According to HSE06+BSE, Na₃TeF in Pm3̄m, #221 has a n(589 nm) with excitonic effects of 2.402.